DFT results

compound	symmetry	method	result
Ti3WAl2	No. 123	DFT-r2SCAN	elastic constant (C11) 207 GPa; elastic constant (C12) 127 GPa; elastic constant (C13) 101 GPa; elastic constant (C33) 197 GPa; elastic constant (C44) 91.0 GPa; elastic constant (C66) 90.4 GPa
TbMgCo4	No. 216	DFT-r2SCAN	reflectance (450 nm) 55 %; reflectance (550 nm) 62 %; reflectance (633 nm) 66 %; reflectance (650 nm) 67 %
Zn2FeWO6	No. 14	r2SCAN+U	distance to the next valence band of its spin 0.00 eV
Nd2Co3Ge5	Ibam	DFT-r2SCAN	states at the Fermi level 0.51 per eV per atom
Tl2SrZrSe4	No. 10	r2SCAN+rVV10	electrons per atom (filled shells, Tl 6s) 1.9; band centre from the valence band top (filled shells, Tl 6s) -5.40 eV; electrons per atom (filled shells, Tl 6p) 1.0; electrons per atom (filled shells, Zr 4d) 2.6; electrons per atom (filled shells, Se 4p) 4.8; band centre from the valence band top (filled shells, Se 4p) -2.95 eV
LaPuBr5	No. 11	r2SCAN+rVV10	net magnetic moment 0.9 μB/atom
PaNpVO6	No. 163	r2SCAN+U	energy above hull 115 meV/atom; density 8.25 g/cm³
Eu5Pb3	No. 140	DFT-r2SCAN	resistivity times mean free path along worst axis 107 ×10⁻¹⁶ Ω m²